DFT results

## Co at the coincidence interface of Rh(111) with Ti(0001), most stable site, one solute atom per 1.00 nm², matched at 16:13 surface cells, rotated by 13.9°, Ti strained by 1.6% and 1.6%
DFT (r2SCAN) results
remark: an idealized interface, with no sites tried inside the Ti; a lower structure may exist
shortest Co-Rh distance from the solute: 2.61 Å
Bader charge of the Co solute: 0.46 e
Hirshfeld magnetic moment of the Co solute: 2.13 μB
Voronoi volume of the Co solute: 13.4 Å³